Computed values

Formula; Symmetry; System; Functional; Remark; Result
tetragonal La3Cu4P4O2; No. 139; r2SCAN-optimized geometry; hybrid DFT (HSE06); -; average Fermi velocity 6.03 ×10⁵ m/s
the gas-phase reaction CH3NCHC(CH2)OH → CH3NCHCCH + H2O; -; -; r2SCAN-D4//PBE0-D3(BJ); the same calculation in ωB97M-V missed its lab check on main-group barriers; ΔH‡(298 K), single step 336.6 kJ/mol
Al0.75Sc0.25N (wurtzite), Ge content 6.25% of cation sites, compensating cation vacancies 2.08% of cation sites; -; 0 GPa, Al32Sc12Ge3N48 quasirandom supercell, single configuration; r2SCAN+rVV10; -; "average Z*_Born(Al) for directions perpendicular to c 2.62 e; mean Z*_33 of Al (3 ∥ c) 2.72 e; average Z*_Born(Sc) for directions perpendicular to c 3.00 e; mean Z*_33 of Sc (3 ∥ c) 3.29 e; average Z*_Born(Ge) for directions perpendicular to c 3.13 e; mean Z*_33 of Ge (3 ∥ c) 3.39 e"
gas-phase reaction SiBrI3 → SiBrI2 + I; -; -; a collision-limit estimate on r2SCAN-D4//PBE0-D3(BJ) with Lindemann falloff; not checked against measurements; upper-limit log10 k (k in s⁻¹) at 300 °C with 100 Pa of N2 as bath gas -8.0
the reaction CH3OH* + F* → CH3O* + HF* on W(110); -; -; harmonic transition-state theory on r2SCAN+rVV10//rev-vdW-DF2; the same calculation in rev-vdW-DF2 missed its lab check on barriers; lg(k_rev/s⁻¹) at 300 °C, site-normalised, unit coverages 9.6
HfO2 (amorphous, 6.7 surface OH per nm²); -; Ga atom (bonded to 3 C, and to O of the surface) of intact adsorbed GaMe3, 0.84 nm⁻² coverage; r2SCAN ΔSCF on r2SCAN+rVV10 geometries; "its lab check passed, but had no case like this; one small patch, and a learned potential made the glass; its calibration, in a metal, may not carry over"; Ga 2p3/2 core ionization energy (relative to the vacuum level of the surface with no adsorbate, calibrated using one experimental peak) 1120.47 eV
orthorhombic Sr3In4Pb; No. 63; r2SCAN-relaxed structure, a < b < c; r2SCAN + Boltzmann transport with a constant mean free path; not checked against measurements; "three-axis average of the transverse orbital MR at a field-mean free path product of 100 T nm 4.2 %; three-axis average of the transverse orbital MR at a field-mean free path product of 1000 T nm 120 %; orbital Δρ_∥/ρ_0 averaged over three axes at Bℓ = 100 T·nm 1.1 %; orbital Δρ_∥/ρ_0 averaged over three axes at Bℓ = 1000 T·nm 13 %"
amorphous indium gallium zinc oxide with an atomic ratio of In:Ga:Zn = 2:1:1; -; "O atom (bonded to 4 In; 3.99 Å from the defect) at an O vacancy (charge +2; the missing O was bonded to 3 In and 1 Zn; nearest metals Zn at 2.1 Å, In at 2.2 Å, In at 2.8 Å, In at 2.9 Å and Ga at 3.1 Å)"; LAK on r2SCAN geometries; "such values missed their lab check; a learned potential made the glass; includes a lasting rearrangement of the glass"; ¹⁷O quadrupolar coupling constant C_Q -1.07 MHz
4H-silicon carbide; No. 186; Si interstitial (Si(i)), 4H polytype, charge -1, spin 1/2, about C1 symmetry, nucleus: Si with 4 C at 1.79 to 1.89 Å, 2.82 Å from the atom with the most spin; hybrid DFT (HSE06); this charge is never the stable one; "Voronoi spin population of the atom 0.015 electrons; s contribution to the site's PAW-sphere spin magnetisation 0.002 electrons; p-orbital spin population in the atom's PAW sphere 0.004 electrons; N_d↑ − N_d↓ in the atom's PAW sphere 0.003 electrons"
tetragonal Hg2Cd; No. 139; r2SCAN-optimized geometry; r2SCAN + SOC + Boltzmann transport with a constant relaxation time; "the same calculation in r2SCAN missed its lab check on Hall coefficients for a constant mean free path; the lattice has imaginary phonons at 295 K in one or more functionals; the mean Hall coefficient's sign depends on the scattering that is assumed"; "initial slope dρ_H/dB of the ordinary Hall resistivity for B ∥ a at 295 K (negative if electron-like) -0.240 ×10⁻¹⁰ m³/C; weak-field ordinary Hall constant at 295 K for a c-axis field (positive if hole-like) -0.017 ×10⁻¹⁰ m³/C; direction-averaged ordinary low-field Hall coefficient R_H at 295 K (negative for electrons) -0.165 ×10⁻¹⁰ m³/C"
gaseous SiMeF2; -; name: difluoro(methyl)silicon; B2GP-PLYP-D3(BJ)//ωB97X-D3(BJ); not checked against measurements; "vertical IP 8.96 eV; adiabatic ionisation potential (AIP) 7.64 eV; VEA 0.86 eV; vertical detachment energy (VDE) of the anion 2.11 eV"
reaction SiCl3* → SiCl2* + Cl* on Si-terminated ZrSi2(021) (axes c < a < b); -; -; harmonic transition-state theory on r2SCAN+rVV10//rev-vdW-DF2; "the same calculation in rev-vdW-DF2 missed its lab check on barriers; the barrier may be too low, as DFT didn't follow the whole path"; "log10 of the forward rate constant in s⁻¹ at 200 °C 7.1; log10 of the forward rate constant in s⁻¹ at 300 °C 8.0; log10 of the forward rate constant in s⁻¹ at 400 °C 8.6; lg(k_rev/s⁻¹) at 300 °C, site-normalised, unit coverages 1.7"
clean Si0.5Ge0.5(001)-2×1; -; band of the antisymmetric As-H stretch of AsH2 bonded to Si (one mode per cell) at the reacting site after the step AsH3(g) → AsH2* + H* (at the two atoms of one dimer (bare Si and bare Si)), A_cell = 2.5 nm²; r2SCAN+rVV10; the product may have lower forms; "ω_harm 2148 1/cm; band position with Morse anharmonic correction 2068 1/cm; harmonic frequency ω of the deuterated analog (D for H) 1529 1/cm"
two-atom system of uncharged O and Ar in free space; -; spin-polarized (unrestricted), lowest state found; scalar-relativistic ωB97M-V; unlike r2SCAN's; "excess of α over β electrons at an interatomic distance of 0.15 Å 0.00; excess of α over β electrons at an interatomic distance of 0.2 Å 0.00; excess of α over β electrons at an interatomic distance of 0.25 Å 0.00; excess of α over β electrons at an interatomic distance of 0.3 Å 0.00; excess of α over β electrons at an interatomic distance of 0.35 Å 0.00"
clean dimer-reconstructed Si(001)-2×1, four dimers per supercell; -; "reaction Si2H6(g) → SiH3* + SiH3* (dissociative adsorption; the two halves go to facing atoms of two dimer rows) at whichever two nearby dimer atoms give the lowest path (bare Si and bare Si), lateral cell area of 1.18 nm²"; rev-vdW-DF2//r2SCAN+rVV10; "not checked against measurements; a state with two lone dangling bonds may have a lower, spin-polarized form; its electronic state is in doubt"; energy of the product relative to the separated reactants -1.86 eV
O(2×2)/Ru(0001) surface with hcp-site O at 1/4 ML coverage; -; "Cl atom (in Cl2Si; bonded to Si) of reacted SiCl4 (split into Cl2Si (on O and Ru) and 2 × Cl (on Ru)), 0.99 nm⁻² coverage"; PBEsol ΔSCF on r2SCAN+rVV10 geometries; "not checked against measurements; other products may be lower"; ΔE_B(Cl 2p3/2) relative to Si-bonded Cl in SiCl4 gas with the surface's pre-adsorption work function added -2.44 eV
individual Ir atom on the (110) surface of Cu; -; -; transition-state theory on RPBE with r2SCAN+rVV10's prefactor; "the same calculation in r2SCAN+rVV10 missed its lab check on barriers; the adatom is metastable, as it's lower once it enters or rearranges the surface; the prefactor is assumed, and may be tenfold off"; "k_ex per path, adatom ↔ surface atom (T = 25 °C) 1.7e+08 s⁻¹; k_ex per path, adatom ↔ surface atom (T = 100 °C) 1.1e+09 s⁻¹; k_ex per path, adatom ↔ surface atom (T = 250 °C) 9.8e+09 s⁻¹; k_ex per path, adatom ↔ surface atom (T = 400 °C) 3.2e+10 s⁻¹"
methylated a-SiO2 slab modeling SiOCH, bearing 2.8 Si-CH3 groups and 1.4 OH groups per nm²; -; reaction butanal → C4H8O(CH3)* (in which the surface's Si-C bond parts, with what it took from the surface in brackets), at a gas pressure of 10 Pa, in a 1.45 nm² simulation cell; transition-state theory on optB88-vdW//r2SCAN+rVV10; "r2SCAN+rVV10 missed its lab check on sticking probabilities; one patch of a glass that a learned potential made; the slab may have a lower form; with estimated vibrations"; log10(k/s⁻¹) from the adsorbed state at 250 °C -15.2
a-InGaZnO4 model prepared by cooling at 3 K/ps; -; "O atom (bonded to 2 Ga and 2 Zn; 3.43 Å from the defect) at interstitial H (charge -1; as a hydroxyl; nearest metals Ga at 2.4 Å, Ga at 2.5 Å, Zn at 2.5 Å, Ga at 2.6 Å and In at 2.7 Å)"; DFT (r2SCAN); "such values missed their lab check; a learned potential made the glass; metals trap two of the electrons, and in HSE06 such forms are almost never as stable as charge +1; includes a lasting rearrangement of the glass; the sign means little, as η is near 1"; "¹⁷O quadrupolar coupling constant C_Q 2.49 MHz; quadrupolar asymmetry parameter η_Q 0.98"
amorphous InGaO_x (In/Ga = 3/1); -; "12 non-hydroxyl O atoms (those within 4 Å of the defect) at interstitial H (charge +1; as a hydroxyl; nearest metals In at 2.5 Å, In at 2.7 Å, In at 2.7 Å, Ga at 2.8 Å and Ga at 2.9 Å)"; DFT (r2SCAN); "not checked against measurements; a learned potential made the glass; includes a lasting rearrangement of the glass; without the cell's charged background, about 0.2 eV higher per unit of positive charge"; average initial-state O 1s core-level binding energy shift relative to the same atoms in the defect-free structure 0.08 eV
zinc-blende ZnS; -; P dopant on a S site (P(S)), most stable configuration of each charge state; DFT (r2SCAN); not checked against measurements; "relaxation volume ΔV_rel of the -1 charge state, Fermi energy at the valence band edge 1.5 Å³; ΔV_rel (q = -1, E_F = E_C) -7.8 Å³; slope of defect formation energy vs. (001) biaxial tensile strain, charge state -1, Fermi level at VBM -6 meV/%; formation energy change per unit tensile strain under [110] uniaxial stress, q = -1, E_F at the valence band maximum -3 meV/%"
Σ3 (110) twist grain boundary in rock-salt TiC; -; -; DFT-PBEsol; not checked against measurements; separation energy 4.29 J/m2
BPSG (Si28B6P4O75 model, Si:B:P = 14:3:2); -; reaction P-O + H2 → P-H + H-O of one molecule with one P-O bond, one typical site, d(P–O) = 1.56 Å, ∠P–O–Si = 147°, attacked P coordination 4 O, leaving O coordination 1 P + 1 Si; rev-vdW-DF2 on r2SCAN+rVV10 geometries; "the same calculation in r2SCAN+rVV10 missed its lab check on reaction energies; the glass is a bond-switching model"; reaction energy ΔE referenced to the isolated molecule and the bare glass, negative if favorable 0.15 eV
vacuum-separated Hf0.5Zr0.5O2 (100) slab containing 8 cation planes and constructed from the tetragonal structure (space group P42/nmc); -; -3% equibiaxial strain, adsorbate-free, plane-by-plane Hf/Zr alternation, hkl relative to a 3.6 × 3.6 × 5.2 Å cell; r2SCAN+rVV10; "not checked against measurements; the film left that phase as it relaxed, and what it became depends on the search"; "vertical distance from cation layer 1 to cation layer 2, counted from the face where the vacuum level is higher 1.681 Å; vertical distance from cation layer 2 to cation layer 3, counted from the face where the vacuum level is higher 2.018 Å; vertical distance from cation layer 3 to cation layer 4, counted from the face where the vacuum level is higher 2.008 Å; vertical distance from cation layer 4 to cation layer 5, counted from the face where the vacuum level is higher 1.951 Å; vertical distance from cation layer 5 to cation layer 6, counted from the face where the vacuum level is higher 2.010 Å; vertical distance from cation layer 6 to cation layer 7, counted from the face where the vacuum level is higher 2.010 Å"
hydroxylated α-Al2O3(0001), with 15.3 bridging OH per nm²; -; "Ti atom (in Cl2Ti; bonded to 2 Cl, and to 3 O of the surface) of the adsorbed product of the step O-H* + O-TiCl3* → (O)2TiCl2* + HCl (earlier: TiCl4 binds at O-H and loses Cl as HCl), coverage 0.73 per nm²"; PBEsol ΔSCF on r2SCAN+rVV10 geometries; "not checked against measurements; the product may have lower forms; less sure, as electrons probably drifted into a level that the hole pulls down; less sure for a transition metal in a compound"; XPS chemical shift of Ti 2p3/2 vs. Ti bonded to 4 Cl in TiCl4(g) -3.43 eV
stack of pseudomorphic Si on Si0.75Ge0.25(001); -; the stack's interface 1; HISS; not checked against measurements; conduction band offset (CBM of Si less that of Si0.75Ge0.25) -0.20 eV
(001)-oriented SrRuO3/P4mm-PbTiO3/SrRuO3 heterostructure with RuO2-terminated electrodes under short-circuit boundary conditions; -; thickness 25 cation planes, terminated by PbO, SrRuO3 in the cubic perovskite structure strained to match the ferroelectric, abrupt junctions, single-domain state; PBEsol with a finer k-mesh on r2SCAN+rVV10 geometries; "the same calculation in HSE06 missed its lab check; carriers spilled into the film in r2SCAN+rVV10, so barriers and fields reflect a pinned band edge, not the interface"; "electron SBH at the interface on the tail side of the polarization vector 1.04 eV; conduction-band offset from the electrode Fermi level (P toward the interface) -0.07 eV; depth of the valence-band maximum below the electrode Fermi level (P away from the interface) 0.62 eV; hole barrier Φ_h at the interface with positive bound polarization charge 1.73 eV"
single Cu adatom on monolayer MoS2 under 3% of biaxial tension; -; -; rev-vdW-DF2; the same calculation in r2SCAN+rVV10 missed its lab check on barriers; ΔE_hop, easy direction 0.282 eV
ZrO2, tetragonal, S.G. P42/nmc, cation sites 3.12% Sr and 6.25% Ta; -; 0 GPa, Zr29Ta2SrO64 quasirandom supercell, single configuration; DFT-PBEsol; the same calculation in r2SCAN+rVV10 missed its lab check; "mean strain-clamped static permittivity, electronic plus ionic 51.3; smallest principal value of ε_r^S (static) 22.6; intermediate principal static κ at fixed strain 57.2; highest principal static k value at fixed strain 74.1"
amorphous WO3 with 4.1 OH per nm² (a model of tungsten's native oxide); -; "reaction BuSH → SBu* + H* (by S-H scission; BuSH = butanethiol), 1.46 nm² cell, gas at 10 Pa"; transition-state theory on r2SCAN+rVV10; "this method missed its lab check on sticking probabilities; one patch of a glass that a learned potential made; with estimated vibrations"; "log10 of the attempt frequency for reaction from the adsorbed state in s⁻¹ at 250 °C 12.9; log10(k/s⁻¹) from the adsorbed state at 250 °C 1.7"
Ga2O3 in the amorphous phase; -; O atom (bonded to 4 Ga at 1.90 to 2.01 Å), no defects, quench #2; DFT (r2SCAN); "such values missed their lab check; a learned potential made the glass"; "¹⁷O quadrupolar coupling constant C_Q -0.74 MHz; quadrupolar asymmetry parameter η_Q 0.80"
YNi2Ge2; I4/mmm; -; LAK; not checked against measurements; "areal ballistic conductance for transport normal to the (001) plane 0.712 ×10¹⁵ S/m²; areal ballistic conductance for transport normal to the (100) plane 0.623 ×10¹⁵ S/m²; areal ballistic conductance for transport normal to the (110) plane 0.604 ×10¹⁵ S/m²; areal ballistic conductance for transport normal to the (101) plane 0.666 ×10¹⁵ S/m²; areal ballistic conductance for transport normal to the (111) plane 0.630 ×10¹⁵ S/m²; orientation-averaged ballistic conductance per unit area 0.671 ×10¹⁵ S/m²"